We ran a mean-field microkinetic model on optB88-vdW//rev-vdW-DF2 (worse than guessing on published processes) on thermal ALD of CoSi2 on Si-terminated CoSi2(111) from CoCp(CO)2, then Si2H6 (doses: 10 Pa for 2 s then 100 Pa for 10 s, with 5 s purges) (remark: this model missed its lab check; growth from the precursor alone may be false; the model has no sink for the precursor's carbon, so any that stays limits growth; no growth of CoSi2, with solid C favoured; that may be false, as this functional puts deposition too far uphill; not yet steady) and found that its net Si deposition per ALD cycle at 200 °C is 0.025 atoms/nm². When the band of the O-H stretch of hydrogen-bonded OH bonded to Si (one mode per cell) at the reacting site after the step O-HfBr3* + NH3 → O-HfBr2(NH2)* + HBr (earlier: HfBr4 binds at O-H and loses Br as HBr) on α-cristobalite SiO2(101) with 4.9 single silanols per nm² (1.6 nm² cell) is calculated with HSE06-D3(BJ) (remark: not checked against measurements; the product may have lower forms), the IIR per cell (E ⊥ surface) is 300 km/mol. We ran transition-state theory on r²SCAN+rVV10 on the reaction SiH3* → SiH2* + H* (decomposition of an adsorbed fragment; the group's H moves to a surface C atom that is two bonds from its site) at two neighbouring top atoms (C-SiH3 and bare C) on otherwise hydrogen-covered diamond (111) surface (0.88 nm² supercell) (remark: this method missed its lab check on barriers) and found that its log_10 of the elementary rate constant k in s⁻¹ for passage over the barrier at T = 700 °C is 10.5, its log_10 of the elementary rate constant k in s⁻¹ for passage over the barrier at T = 900 °C is 10.9 and its log_10 of the elementary rate constant k in s⁻¹ for passage over the barrier at T = 1100 °C is 11.2. We ran DFT (LDA) on B3-type AlN with cation-site occupancies of 8.33% Mg and 4.17% V (zero pressure, one Al42Mg4V2N48 SQS) (remark: not checked against measurements) and found that its unit-cell parameter a is 4.372 angstrom. We ran rev-vdW-DF2//r²SCAN+rVV10 on the reaction O-H* + InCp → O-In* + CpH (first ligand exchange) on hydroxylated α-Al2O3(0001) with 15.3 bridging OH per nm² (1.37 nm² supercell) (remark: not checked against measurements) and found that its energy of adsorption of the unreacted species (exothermic taken as negative) is -0.48 eV, its ΔE from infinitely separated reactants to infinitely separated products is 0.41 eV, its reaction energy from separated reactants to separated products at the most favorable site found is 0.01 eV, its pre-desorption reaction energy E_rxn (vs. separated reactants) is 0.11 eV and its desorption energy E_des of the gaseous product is 0.30 eV. We ran DFT (r2SCAN) on MgO (Fm-3m) ([100] tensile deformation with full transverse and shear relaxation) (remark: past the first instability in r2SCAN) and found that its separation of the magnesium–oxygen neighbours most extended by the load at 10% applied tensile strain is 2.307 angstrom. We ran rev-vdW-DF2//r²SCAN+rVV10 on the reaction HCl(g) → Cl(surface) + 1/2 H2(g) on bare GaN(10-10) following chlorine adsorption, 6.1 × 10¹⁴ cm⁻² Cl added (0.99 nm² surface cell) (remark: not checked against measurements; a rebuilt layer, which a real surface needn't reach) and found that its mean ΔE_rxn from zero up to this coverage is -0.62 eV. We ran DFT-PBEsol on the band of the rock of NH2 bonded to Si (the 2nd highest in wavenumber of 3 such; one mode per cell) at the reacting site after the step N-H* + Hf(NEtMe)4 → N-Hf(NEtMe)3* + HNEtMe on β-Si3N4(0001) covered with NH2 (6.0 nm⁻²) and NH (6.0 nm⁻²) (cell area 1.5 nm²) (remark: not checked against measurements; the product may have lower forms; rough, from few k-points) and found that its in-plane IR intensity per cell (x + y) is 26 km/mol. When MoO2Cl2 on Si(111) terminated by one OH group per surface Si atom (coverage 0.87 per nm², reacted: split into MoOCl2 (on O) and O (on Si), 1 Mo-O bond opened) is calculated with r²SCAN+rVV10 (remark: not checked against measurements; an idealized termination; other products may be lower), the energy change on reactive adsorption of the gas-phase molecule (negative if exothermic) is -1.70 eV. We ran one-shot HSE06 on r²SCAN+rVV10 orbitals and geometries on a free-standing (001) film of 6 cation layers cut from polar orthorhombic (Pca21) Hf0.5Zr0.5O2 (polar axis c, Hf and Zr in alternate planes, 1×2 cell, with 2 × (OH⁻ added on the positive face and H⁺ added on the negative face), doped with 2 Nd for Hf and 1 O vacancy per 53 Å² cell, dopants in the outermost cation layer at the polarization's negative face) (remark: not checked against measurements) and found that its Nd doping energy relative to hexagonal Nd2O3 as reactant and monoclinic HfO2 as product is -0.624 eV per Nd. When La on Hf's site next to Ta on Hf's site in monoclinic HfO2 (P21/c) (charge +1, spin 1/2, about C1 symmetry, nucleus: Hf with 7 O at 2.02 to 2.23 Å, 3.12 Å from the atom with the most spin) is calculated with hybrid DFT (HSE06), the atomic spin population (Voronoi partitioning) is -0.004 electrons and the Nd↑ − Nd↓ in the atom's PAW sphere is -0.004 electrons. We ran r²SCAN ΔSCF on r²SCAN+rVV10 geometries on a surface Al atom (bonded to 3 N and O, and to F of the adsorbate; 1.6 Å below the adsorbate-free surface's top heavy atom) beside intact adsorbed WF6 on AlN(10-10) fully covered with Al-OH and N-H groups (one OH per top Al, one H per top N) (surface concentration Γ = 1.08 nm⁻²) (remark: its lab check passed, but had no case like this; the surface is metastable, as it has a lower form; partly dissociated, with a bond stretched by over 18%; its calibration, in a metal, may not carry over; at best metastable, as a reacted form is lower; a bond of the surface opens) and found that its EB(Al 2p3/2) (adsorbate-free surface E_vac = 0, calibrated to one experimental line) is 79.26 eV. When a Ga atom (bonded to 4 O; 3.65 Å from the defect) at an O vacancy (charge 0; the missing O was bonded to 3 In; nearest metals In at 1.7 Å, In at 2.0 Å, In at 2.2 Å, In at 3.2 Å and In at 3.3 Å) in amorphous In-Ga oxide (In:Ga = 2:1) is calculated with DFT (r2SCAN) (remark: not checked against measurements; a learned potential made the glass; with the core hole its sign may differ), the initial-state chemical shift of the Ga 1s binding energy from its mean in the defect-free film is -0.19 eV and the Ga 1s binding energy shift in the initial-state approximation, relative to the same atom without the defect is 0.05 eV. We ran HSE06 (partly with r²SCAN force constants) + T-matrix and Boltzmann transport on an I atom occupying a C lattice site (IC) in 3C-SiC (F-43m) (defect charge +1, concentration 1e20 cm⁻³, carrier-phonon scattering not included) (remark: the same calculation in r2SCAN missed its lab check on dopants that give free carriers; the defect's scattering is probably a little low; from a small supercell, whose images affect the defect strongly) and found that its average defect scattering rate of 2 THz phonons from the force-constant difference alone is 0.13 ns⁻¹, its average defect scattering rate of 3 THz phonons from the force-constant difference alone is 0.91 ns⁻¹, its average defect scattering rate of 4 THz phonons from the force-constant difference alone is 5.3 ns⁻¹, its average defect scattering rate of 6 THz phonons from the force-constant difference alone is 280 ns⁻¹, its average defect scattering rate of 8 THz phonons from the force-constant difference alone is 110 ns⁻¹ and its average defect scattering rate of 12 THz phonons from the force-constant difference alone is 110 ns⁻¹. We ran r²SCAN-D4/SMD//B3LYP-D4 on the aqueous Si-Si bond oxidation reaction SiH2(SiH3)-SiH3 + H2SO5 (cluster model of silicon) (3 additional explicit water molecules, 1 M preassociated etchant, single-step oxidation) (remark: this method missed its lab check; another saddle is lower in this method) and found that its log10 of the Eyring rate constant per bond (s⁻¹) at 25 °C and 1 M preassociated etchant is -2.9. When a threefold-coordinated Ge with two Si and one Ge neighbours and an unpaired dangling bond, near SiO2 on relaxed Si0.25Ge0.75(001) (0.9 Å into the Si0.25Ge0.75 from interface 1, total charge 0, reaction: Ge-H + H2O → Ge-OH + H2) is calculated with hybrid DFT (HSE06) (remark: one path at one site in one model; the reactants have a lower arrangement; the products have a lower arrangement; not checked against measurements), the ΔE = E_final − E_initial is 0.90 eV. When the Zr-Al pair (ZrY–AlY) in cubic Y2O3 (charge 0, spin 1/2, on the Y site with 6 O at a mean 2.28 Å and the Y site with 6 O at a mean 2.28 Å, about C1 symmetry, nucleus: Zr with 6 O at 2.01 to 2.23 Å, part of the defect, 6.01 Å from the atom with the most spin) is calculated with hybrid DFT (HSE06) (remark: hardly checked against measurements for such a metal; the isotropic part is numerically unsure by about 3 MHz; the isotropic part lacks core polarization), the smallest-magnitude principal value of the ⁹¹Zr hyperfine tensor is -0.18 MHz, the A(⁹¹Zr) principal value (middle in magnitude) is -0.19 MHz and the ⁹¹Zr hyperfine interaction tensor eigenvalue of greatest magnitude is -0.27 MHz. When RuCp2 adsorbed on bare Ru(10-10) (coverage 1.09 per nm², reacted: split into RuC10H9 (on Ru) and H (on Ru), 4 Ru-C and 1 C-H bonds opened) is calculated with rev-vdW-DF2 (remark: the same calculation in r2SCAN+rVV10 missed its lab check; other products may be lower), the energy change on reactive adsorption of the gas-phase molecule (negative if exothermic) is -3.97 eV. We ran r²SCAN ΔSCF on r²SCAN+rVV10 geometries on a C atom (bonded to O and Ru) of intact adsorbed tricarbonyl(1,3-cyclohexadiene)ruthenium on Mo(110), with half a layer of O in threefold hollows (2×1) (coverage 0.89 per nm²) (remark: not checked against measurements; a bond of the surface opens) and found that its core-level C 1s binding-energy shift (relative to C bonded to O and Ru in gaseous Ru(chd)(CO)3, after adding the adsorbate-free surface's work function) is -1.70 eV and its initial-state part of the C 1s shift (relative to C bonded to O and Ru in gaseous Ru(chd)(CO)3, after adding the adsorbate-free surface's work function) is 0.82 eV. We ran DFT (r2SCAN) on an O atom (bonded to 2 Ga and 1 Zn; 3.01 Å from the defect) at interstitial H (charge -1; as H on metal; nearest metals Ga at 1.6 Å, Ga at 2.5 Å, Zn at 2.6 Å, Ga at 2.9 Å and Ga at 3.1 Å) in a-Ga-Zn-O (cation ratio Ga:Zn = 2:1) (remark: not checked against measurements; a learned potential made the glass; usually not the lowest form at this charge; without the cell's charged background, about 0.2 eV higher per unit of positive charge; with the core hole its sign may differ) and found that its initial-state chemical shift of the O 1s binding energy from its mean in the defect-free film is 0.20 eV and its O 1s binding energy shift in the initial-state approximation, relative to the same atom without the defect is -0.07 eV. We ran rev-vdW-DF2 on the Rh(CH2CHCH2)(CO)2/RhAl(110) adsorption system (Al/Rh-terminated, 2.0 CH2CHCH2/nm² preadsorbed) (surface cell area 1.01 nm²) (remark: this method missed its lab check on clean surfaces) and found that its adsorption energy E_ads (negative = bound) is -2.82 eV and its coverage-induced change in adsorption energy from the clean surface (positive if weaker) is 0.14 eV. When the reaction RuCp2* → Ru(cyclo[CCHCHCHCH])(Cp)* + H* on Al/Ru-terminated RuAl(110) is calculated with optB88-vdW//rev-vdW-DF2 (remark: this method puts whole depositions too far uphill; an adsorbate's ring lies on the surface, and has nearly left its metal), the surface reaction energy ΔE, each adsorbate in its own cell is -1.89 eV. We ran hybrid DFT (HSE06) on Pt on Zn's site in Zn4SeS3 (P-43m) (an ordered alloy) and found that its nearest-neighbour distance dNN of Pt (neighbour: S), charge +1 is 2.35 angstrom, its Pt off-site displacement, q = +1 is 0.04 angstrom, its nearest-neighbour distance dNN of Pt (neighbour: S), charge 0 is 2.34 angstrom, its Pt off-site displacement, q = 0 is 0.31 angstrom, its nearest-neighbour distance dNN of Pt (neighbour: S), charge -1 is 2.28 angstrom and its Pt off-site displacement, q = -1 is 0.72 angstrom. We ran hybrid DFT (HSE06) on a regular silicon–oxygen bond near the interface of SiO2 on GaN(1-100) (1.3 Å into the amorphous SiO2 from interface 1, total charge 0, reaction: Si-O + HF → Si-F + H-O) (remark: one path at one site in one model; an end point may not be fully relaxed; not checked against measurements) and found that its energy of the initial state with respect to the neutral site plus free HF is 0.16 eV, its ETS − E(site⁰) − E(HF, gas) is 1.85 eV and its energy of the reaction-path end point relative to the neutral site and HF at infinite separation is 1.12 eV. We ran HISS on S on O's site next to a vacancy of O in β-Ga2O3 (C2/m) (on the O site with 3 Ga neighbours at a mean 1.91 Å and the O site with 3 Ga neighbours at a mean 1.91 Å, net spin 0 μB at charge +2 and 1 μB at charge +1, in a metastable form at charge +2) (remark: one charge is never the lowest (negative U)) and found that its total mass-weighted distortion ΔQ (+2/+1) is 6.56 amu^½ Å and its largest atom displacement on changing charge state, +2/+1 is 0.71 angstrom. We ran PBEsol + Kubo-Greenwood on a random distribution of Ge on the Rh sublattice of Rh (Fm-3m) (mean over directions with stationary atoms, 12.0 defects for every 100 sites of the host lattice) and found that its ρ0 is 43.7 micro-ohm cm and its residual resistivity per unit defect concentration is 3.6 μΩ cm per % of sites. We ran r²SCAN ΔSCF on r²SCAN+rVV10 geometries on a surface Ti atom (bonded to 5 O, and to N of the adsorbate; 0.7 Å below the adsorbate-free surface's top heavy atom) beside intact adsorbed pyridine on clean (101) face of TiO2 in the anatase structure (surface concentration Γ = 0.86 nm⁻²) (remark: its calibration, in a metal, may not carry over; less sure for a transition metal in a compound) and found that its EB(Ti 2p3/2) (adsorbate-free surface E_vac = 0, calibrated to one experimental line) is 463.39 eV. We ran LAK on r²SCAN geometries on a Ga atom (bonded to 4 O; to 5 O without the defect; 2.41 Å from the defect) at interstitial H (charge +1; as a hydroxyl; nearest metals Ga at 2.4 Å, Zn at 2.5 Å, In at 2.6 Å, In at 3.1 Å and Zn at 3.1 Å) in a-InGaZnO4 (cooling rate 3 K/ps) (remark: such values missed their lab check; a learned potential made the glass) and found that its C_Q(⁷¹Ga) is 25.6 MHz. When a subsurface O interstitial in NiSi(010) (Ni/Si termination) (axes b < a < c, O adlayer of 10.4 atoms/nm² (6 per cell), minimum-energy site ≤ 2.15 Å deep for the most weakly bound atom, with the rest left on the surface) is calculated with r²SCAN+rVV10 on rescaled rev-vdW-DF2 geometries (remark: the same calculation in rev-vdW-DF2 missed its lab check on pure metals; a whole plane shifted sideways, so it may depend on the slab's size; metastable, as a structure with another adatom moved lies lower), the energy relative to adsorbed O is 1.39 eV. We ran DD-PBE0 on r²SCAN geometries on Ir_i in amorphous WO3 (charge state +1, EF at midgap, averaged over the lowest-energy site of each cell) (remark: not checked against measurements; a learned potential made the glass; charge or spin leaves the guest in some cells; an electronic state is unsure) and found that its incorporation energy relative to an isolated Ir atom is -5.95 eV. We ran LAK on r²SCAN geometries on an O atom (bonded to 2 In and 2 Zn; 3.28 Å from the defect) at an O vacancy holding one H (charge -1; as H on metal; the missing O was bonded to 2 In and 2 Zn; nearest metals In at 1.9 Å, Zn at 2.1 Å, Zn at 2.1 Å, In at 2.2 Å and Zn at 3.5 Å) in a-In-Zn-O (cation ratio In:Zn = 1:2) (remark: such values missed their lab check; a learned potential made the glass; it may ionize in a larger cell; metals trap two of the electrons, and in HSE06 such forms are almost never as stable as charge +1; the sign means little, as η is near 1) and found that its ¹⁷O quadrupolar coupling constant C_Q is 2.27 MHz. When an O vacancy plus S close to the interface between monoclinic-phase HfO2(001) and amorphous SiO2 (0.2 Å from interface 1 in m-HfO2) is calculated with HISS (remark: one site in one model; the defect moves or rebonds away from this site; not checked against measurements), the binding energy (positive if bound) relative to a free S atom (Fermi level at mid-gap of monoclinic HfO2) is 1.20 eV.